Calculated properties

## one Zr atom filling a single Si vacancy in the top atomic layer of the Si-terminated (011) facet of PtSi, cell edges b₀ < a₀ < c₀
r2SCAN+rVV10 on rescaled rev-vdW-DF2 geometries results
remark: the same calculation in rev-vdW-DF2 missed its lab check on pure metals
substitution energy of Zr for Si relative to bulk Zr and bulk Si: -0.01 eV
impurity segregation energy, E(this site) − E(same site type 5.1 Å deep): -0.29 eV

## Sn substituting for Zn near the a-Al$_{2}$O$_{3}$/a-InGaZn$_{4}$O$_{7}$ interface, within a-Al$_{2}$O$_{3}$, 0.3 Å beyond interface 2, first shell of 3 O
r²SCAN results
remark: one site in one model; shallow levels aren't counted
stable charge state at the VBM of amorphous InGaZn$_{4}$O$_{7}$: 2 e
most stable charge state when E$_{F}$ lies at the CBM of a-InGaZn$_{4}$O$_{7}$: 0.00 e

## Ti$_{5}$Si$_{3}$ (pentatitanium trisilicide) (P6$_{3}$/mcm, #193), Si lattice sites left vacant at random, defect site fraction 6.2/100 overall, 17% on Si sites, spin-polarized with FM initial guess
GGA-PBEsol results
remark: relaxed without spin
root-mean-square displacement of atoms from their ideal lattice positions: 0.12 Å
largest principal strain against the perfect crystal at equal volume, in any cell, uncertain by up to 2 points: 0.8 %

## pristine Si$_{0.5}$Ge$_{0.5}$(100) with buckled dimers in a p(2×2) arrangement, surface Si atom (bonded to Si and 2 Ge, and to F of the adsorbate; 0.4 Å below the adsorbate-free surface's top heavy atom; one of 2 alike) beside reacted XeF2 (split into Xe (with no bond to the surface) and 2 × F (on Si)), adsorption density 0.82 nm⁻²
r2SCAN+rVV10 results
remark: one random arrangement of the alloy; other products may be lower
d_Si-Si: 2.36 Å
shortest Si–Ge bond length: 2.42 Å
longest Si-Ge bond distance: 2.51 Å
Si–F(ads) bond length: 1.62 Å

## (10$\bar{1}$0) face of AlN whose topmost Al atoms each carry one OH and whose topmost N atoms each carry one H, band of the torsion of OH bonded to Al (one mode per cell) at the reacting site after the step O-H* + SiMe3(NMe2) → O-SiMe3* + HNMe2, simulation cell of 0.9 nm²
r2SCAN+rVV10 results
remark: the product may have lower forms; less sure, as it couples to atoms that were held
ω$_{harm}$: 578 cm⁻¹
harmonic vibrational frequency upon H-to-D isotopic substitution: 417 cm⁻¹

## substitutional Si on an In site with added H near the amorphous HfO$_{2}$/amorphous In$_{2}$O$_{3}$ interface, 3.1 Å into the a-In$_{2}$O$_{3}$ from interface 1
HISS results
remark: one site in one model; includes a wider rearrangement of the stack; its depth differs with its charge; not checked against measurements
energy gain on capture of a free H atom (positive if bound), Fermi level at the a-In$_{2}$O$_{3}$ valence band maximum: 6.12 eV
dissociation energy for release of a free H atom, E$_{F}$ at midgap of a-In$_{2}$O$_{3}$: 4.64 eV

## bare, unpassivated (101) surface of the anatase polymorph of TiO$_{2}$, Si atom (bonded to O and 3 C) of intact adsorbed SiMe3(OMe), adsorption density 0.86 nm⁻²
r2SCAN on r2SCAN+rVV10 geometries results
net Bader charge of the silicon atom in the ground state: 2.89 e
atoms-in-molecules (AIM) charge on Si with the core vacancy present and its charge counted: 2.16 e
gain in QTAIM electron population of the adsorbate due to the core hole (exaggerates the charge transfer): 0.09

## clean Pd(111) surface, Si atom (in ClSi; bonded to Cl, and to 3 Pd of the surface) of reacted Si2Cl6 (split into Cl3Si (on Pd), 2 × Cl (on Pd) and ClSi (on Pd)), adsorption density 0.95 nm⁻²
RPBE ΔSCF on r2SCAN+rVV10 geometries results
remark: not checked against measurements; other products may be lower
E$_{B}$(Si 2p3/2) + Φ(adsorbate-free surface) − E$_{B}$(Si 2p3/2, Si bonded to 3 Cl and Si in Si$_{2}$Cl$_{6}$ gas): -3.86 eV

## B_Si with additional H near the interface of HfO$_{2}$/SiO$_{2}$ on strained Si$_{0.75}$Ge$_{0.25}$(001) (strained to Si), 7.3 Å from interface 1 into the Si$_{0.75}$Ge$_{0.25}$, whose upper (001) face abuts SiO$_{2}$
TASK results
remark: one site in one model; shallow levels aren't counted
q (E$_{VBM}$ ≤ E$_{F}$ ≤ E$_{CBM}$, Si$_{0.75}$Ge$_{0.25}$): 0.00 e

## Si(110) with one H on every top Si atom after H→I exchange of 7.2 per nm², cell area 1.25 nm²
r2SCAN+rVV10 results
remark: a rebuilt layer, which a real surface needn't reach
mean net atomic charge (Bader) of added I with 1 Si neighbors: -0.51 e
r(I-Si), average bond length for added I atoms bonded to 1 Si: 2.454 Å

## gaseous As(NHMe)3⁺, doublet, cation of: tris(methylamino)arsine
ωB97X-D3(BJ) results
central atom–ligand distance d(As–N): 1.787 Å
min ∠N-As-N: 103 degrees
largest nitrogen–arsenic–nitrogen bond angle: 105 degrees

## WC (tungsten carbide) (P$\bar{6}$m2, #187), free-standing (0001) slab, 0.71 nm thick,, 5 atomic planes, W termination on each side, ordered Cl adsorption on the top surface at 6.8 atoms nm⁻²
PBEsol + non-self-consistent spin-orbit coupling on rescaled r2SCAN geometries results
DOS at E$_{F}$ per conductor atom: 0.440 states/(eV atom)

## HfF$_{4}$ surface with (100) orientation, ligand transfer F* + Ti(NMe2)4 → NMe2* + TiF(NMe2)3, which hands NMe2 to a top Hf atom (originally bonded to 6 F), cell area 1.52 nm²
HSE06-D3(BJ)//r2SCAN+rVV10 results
remark: r2SCAN+rVV10 missed its lab check on barriers; a higher saddle may lie on the way; a lower path may exist; a more strongly bound state lies off this path
overall activation energy with desorption included, taken as the largest climb from any state to a later one: 1.34 eV

## excess nitrogen atom in a-Ta$_{50}$Si$_{20}$N$_{30}$, in one cell, at the highest saddle of the easiest endless path, with nearby atoms Si 1.69, Ta 1.98, Ta 2.05 Å away
r²SCAN results
remark: a learned potential made the glass
N Bader charge: -1.80 e
approximate partial volume of N: 9.3 Å^3
largest displacement magnitude among host atoms (on Si): 0.59 Å

## amorphous In-Ga-Zn-O (In:Ga:Zn = 2:1:2), O atom (bonded to 1 Ga and 3 Zn; 2.92 Å from the defect) at an O vacancy (charge +2; the missing O was bonded to 3 In and 1 Zn; nearest metals Zn at 2.0 Å, In at 2.2 Å, In at 2.6 Å, Zn at 2.8 Å and In at 3.2 Å)
r²SCAN results
remark: such values missed their lab check; a learned potential made the glass
electric quadrupole coupling constant C_Q of the O-17 nucleus: 2.20 MHz
η$_{Q}$: 0.52

## GaAlSb2 (P-4m2), Ti on Ga's site, an ordered alloy
r2SCAN+rVV10 with HSE06 band edges results
remark: spin-orbit coupling matters here, and is left out; less sure for a partly filled d or f shell; this method missed its lab check
donor level (0/+1) above E$_{v}$: 0.29 eV
donor level (0/+1) below E$_{c}$: 0.80 eV
acceptor level (−1/0) above E$_{v}$: 0.85 eV
acceptor level (−1/0) below E$_{c}$: 0.24 eV

## ligand-exchange pathway from Hf(CH$_{3}$)$_{2}$Cl$_{2}$ + Al(CH$_{3}$)$_{3}$ to Hf(CH$_{3}$)$_{3}$Cl + Al(CH$_{3}$)$_{2}$Cl in the gas phase
collision-limit rate theory on PW6B95-D3(BJ)//ωB97X-D3(BJ) results
remark: not checked against measurements; no saddle was found, and the real rate may be far lower; a second search found a slower path, over a saddle
common logarithm of an upper bound on the second-order rate coefficient in cm³ molecule⁻¹ s⁻¹ at 100 °C in the infinite-pressure limit: -13.7
common logarithm of an upper bound on the second-order rate coefficient in cm³ molecule⁻¹ s⁻¹ at 200 °C in the infinite-pressure limit: -12.6
common logarithm of an upper bound on the second-order rate coefficient in cm³ molecule⁻¹ s⁻¹ at 300 °C in the infinite-pressure limit: -11.8
common logarithm of an upper bound on the second-order rate coefficient in cm³ molecule⁻¹ s⁻¹ at 400 °C in the infinite-pressure limit: -11.3

## amorphous In-Ga-Zn-O (In:Ga:Zn = 2:1:1), Ga atom (with a share of the trapped electrons; neighbours O at 1.87, 1.95 and 1.96 Å; nearest metal In at 2.66 Å; 1.62 Å from the defect) at an O vacancy with one H 2.3 Å away (charge -1; as H on metal; the missing O was bonded to 1 In, 1 Ga and 1 Zn; the metals nearest to the vacant site are Ga at 1.6 Å, In at 1.8 Å, Zn at 2.6 Å, Zn at 2.9 Å and Ga at 3.4 Å)
r²SCAN results
remark: a learned potential made the glass; metals trap two of the electrons, and in HSE06 such forms are almost never as stable as charge +1
n$_{s}$(defect) − n$_{s}$(no defect) within the same atom's sphere: 0.11

## fluorine outdiffusion at silicon-terminated tetragonal MoSi$_{2}$(112), 4.8 F/nm² adlayer (4 per cell), initial state: weakest-bound atom at its most stable site up to 2.15 Å deep, final state: at its most stable surface site, others adsorbed throughout
r2SCAN+rVV10 + harmonic transition-state theory on rescaled rev-vdW-DF2 geometries and vibrations results
remark: not checked against measurements; a host atom moved far off its site; the highest saddle may be that of a move along the surface; the saddle leads to a state with a displaced host atom
log₁₀(k/s⁻¹) at 200 °C: -1.1
log₁₀(k/s⁻¹) at 300 °C: 1.5
log₁₀(k/s⁻¹) at 400 °C: 3.3

## cristobalite-like GeSe2 (I-42d), Au on Ge's site, with the pure elements as reservoirs
r2SCAN+rVV10 with HSE06 band edges results
remark: not checked against measurements
formation energy ΔE$_{f}$ with the Fermi level at the center of the bandgap: 2.12 eV
energetically most favorable charge state, Fermi level halfway between VBM and CBM: -1 e

## amorphous indium zinc oxide with an atomic In:Zn ratio of 1:5, O atom (neighbours Zn at 1.90 Å (which has 4 O), Zn at 1.93 Å (4 O), Zn at 1.97 Å (3 O), In at 2.22 Å (6 O); 3.11 Å from the defect) at interstitial H (charge -1; as H on metal; nearest metals Zn at 1.6 Å, In at 1.9 Å, Zn at 2.2 Å, Zn at 3.1 Å and In at 3.2 Å)
LAK ΔSCF on r2SCAN geometries results
remark: not checked against measurements; a learned potential made the glass; usually not the lowest form at this charge; includes a lasting rearrangement of the glass; without the cell's charged background, about 0.2 eV higher per unit of positive charge
E$_{B}$(O 1s) − ⟨E$_{B}$(O 1s, defect-free film)⟩: 0.24 eV

## Si-Br bond breaking on halogen-etched silicon with H2O as the attacking species (Si(SiH$_{3}$)$_{3}$-Br cluster, aq.), pure water, 6 explicit water molecules added, via the associative pathway
PBE0-D3(BJ)/SMD//B3LYP-D4 results
remark: this method missed its lab check
G$_{rel}$ of the reactant complex (RC) at 25 °C, with the infinitely separated reactants set to zero: 26.3 kJ mol⁻¹
free energy ΔG of the reaction intermediate referenced to infinitely separated reactants (adduct, 25 °C): 8.9 kJ mol⁻¹
Gibbs free energy of TS2 (Si–Br bond cleavage with H transfer) relative to the separated reactants at 25 °C: 7.7 kJ mol⁻¹
free energy of the product complex with respect to the isolated reactants at 25 °C: -17.5 kJ mol⁻¹

## bare β-Si3N4(10-10), O atom (bonded to C, and to Si of the surface) of intact adsorbed acetic acid, coverage 0.76 per nm²
r2SCAN ΔSCF on r2SCAN+rVV10 geometries results
remark: its lab check passed, but had no case like this; at best metastable, as a reacted form is lower; a bond of the surface opens
O 1s BE (vs. E$_{vac}$ of the adsorbate-free surface, one-point calibration to experiment): 536.88 eV

## interstitial O in amorphous In-Ga-Zn oxide (In:Ga:Zn = 2:1:3), mean over sites
HISS results
remark: a learned potential made the glass; not checked against measurements; it may sooner change its charge at most sites; a lower hop is often missed
lowest single-hop barrier (charge 0, the O-O bond passes to another pair of O): 1.88 eV

## zinc-blende gallium(III) phosphide, P-site O next to a vacancy on the Ga sublattice, charge 0, C3v symmetry, local vibrational mode: the 2nd highest of 2, in a phonon gap
RPBE at r2SCAN's lattice results
remark: its lab check passed, but had no case like this
vibrational wavenumber in the harmonic approximation using a cell with 64 sites and a single k point: 265 cm⁻¹

## germanium Ge-Ge bond oxidation (aqueous, oxidizer H$_{2}$SO$_{5}$, cluster model GeH(GeH$_{3}$)$_{2}$-GeH$_{3}$), concerted oxidation pathway, 3 extra explicit waters, 1 mol L⁻¹ pre-associated etchant
ωB97M-V/SMD//B3LYP-D4 results
remark: this method missed its lab check; the change with temperature is unreliable; B3LYP-D4 and ωB97M-V disagree, so the saddle may be misplaced; probably too high, as this functional overestimates saddles with a long O-O bond; ωB97M-V's barriers for Ge and SiGe are far above those from measured etch rates
Gibbs free energy barrier at 80 °C (largest rise from the reactants or any preceding minimum): 153.0 kJ mol⁻¹
log10(k$_{Eyring}$/s⁻¹) per bond at 80 °C with 1 mol/L pre-associated etchant: -9.8
Gibbs free energy barrier at 130 °C (largest rise from the reactants or any preceding minimum): 161.6 kJ mol⁻¹
log10(k$_{Eyring}$/s⁻¹) per bond at 130 °C with 1 mol/L pre-associated etchant: -8.0

## bare Mo(110), band of the bend of CH bonded to two C and two Mo (mixed with the C-C stretch of CH bonded to two C and two Mo; C-C stretch of CH bonded to two C and Mo; the 2nd highest in wavenumber of 7 such; one mode per cell) at the reacting site before the step C5H5* + H* → CpH (earlier: CpH dissociates at a bond to H), 1.1 nm² cell
GGA-PBEsol results
remark: not checked against measurements
integrated IR absorption intensity per cell, polarised along the surface normal: 0.0 km/mol

## aqueous conversion of [Sr(C6H6O7)(H2O)6] (dodecahedral, singlet, ligand bound by 2 carboxyl O, protonated at alcohol O and carboxyl O) to [Sr(C6H6O7)(H2O)7] (dodecahedral, singlet, ligand bound by 1 carboxyl O, protonated at alcohol O and carboxyl O), balanced by liquid water; ligand, in any protonation state: citrate
PBE0-D3(BJ)/SMD//B3LYP-D4 with no outer waters results
remark: not checked against measurements
ΔG°(25 °C): 4.2 kJ mol⁻¹

## elementary step CH$_{3}$C(CH)NCCHN* → CH$_{2}$C(CH)NCCHN* + H* at the Co/Si-terminated (110) surface of CoSi$_{2}$
harmonic transition-state theory on r2SCAN+rVV10//rev-vdW-DF2 results
remark: the same calculation in rev-vdW-DF2 missed its lab check on barriers
log10(k$_{1}$/s⁻¹), forward step, T = 200 °C: 4.9
log10(k$_{1}$/s⁻¹), forward step, T = 300 °C: 6.1
log10(k$_{1}$/s⁻¹), forward step, T = 400 °C: 7.0
300 °C reverse rate constant per site at unit coverages, log10(k/s⁻¹): 8.5

## Ag (elemental silver) (Fm$\bar{3}$m, #225), free-standing (111) slab, 1.19 nm thick,, 5 atomic planes, ordered array of 6.9 N adatoms per nm² on the upper surface, at 300 K, current flow in the [1$\bar{2}$1] direction
RPBE on rescaled r2SCAN geometries results
remark: not checked against measurements; functionals differ widely on its moments
ballistic Landauer conductance per unit width at μ − E$_{F}$ = -0.2 eV: 9.41 G₀/nm
ballistic Landauer conductance per unit width at μ − E$_{F}$ = -0.1 eV: 8.82 G₀/nm
ballistic Landauer conductance per unit width at μ − E$_{F}$ = +0.1 eV: 8.85 G₀/nm
ballistic Landauer conductance per unit width at μ − E$_{F}$ = +0.2 eV: 8.37 G₀/nm

## the gas-phase protolysis TaBr5 + CH3CH(CH3)OH → Ta(CH3CH(CH3)O)Br4 + HBr
ωB97M-V//ωB97X-D3(BJ) results
Eckart tunnelling factor κ at 100 °C for the highest TS: 1
Eckart tunnelling factor κ at 200 °C for the highest TS: 1
Eckart tunnelling factor κ at 300 °C for the highest TS: 1
Eckart tunnelling factor κ at 400 °C for the highest TS: 1

## amorphous indium gallium oxide with an atomic In:Ga ratio of 1:2, O atom (neighbours Ga at 1.82 Å (which has 5 O), In at 2.10 Å (5 O), In at 2.21 Å (5 O)), defect-free, melt-quenched sample 8, broadened by 1 eV, energy scale aligned to the experimental peak of ZnO
LAK with a full core hole on r2SCAN geometries results
remark: not checked against measurements; a learned potential made the glass
O K-edge XAS peak cross-section (1st of 4 peaks): 1.22 Mb
O K-edge XAS peak cross-section (peak 2 of 4): 0.97 Mb
O K-edge XAS peak height (absolute cross section, 3rd of 4 peaks): 0.76 Mb
O K-edge absorption cross section at the 4th of 4 peaks: 0.33 Mb